crystal & case & functional & remark & result \\
\hline
monoclinic gallium sesquioxide & C$_{O}$ center, charge +1, spin 1/2, on the O site with 3 Ga at a mean 1.87 Å, about Cs symmetry, nucleus: O with 4 Ga at 1.91 to 2.07 Å, 2.73 Å from the atom with the most spin, mean of 2 alike & PBEsol on HSE06 geometries & this charge is never the stable one & isotropic ¹⁷O HFCC -5.74 MHz; A$_{dip}$(¹⁷O) (A∥ = A$_{iso}$ + 2A_dip) -5.30 MHz; C$_Q$(¹⁷O) -1.72 MHz; net spin within the atom's Voronoi cell 0.032 electrons \\
monoclinic hafnium(IV) oxide & Ti$_{Hf}$ center, charge -2, spin 1, about C1 symmetry, nucleus: O with 3 Hf at 2.09 to 2.21 Å and 1 Ti at 2.26 Å, 2.26 Å from the atom with the most spin & r2SCAN on HSE06 geometries & in a test radical the isotropic part was over 25% off the all-electron value & isotropic ¹⁷O HFCC -0.45 MHz; A$_{dip}$(¹⁷O) (A∥ = A$_{iso}$ + 2A_dip) -1.31 MHz \\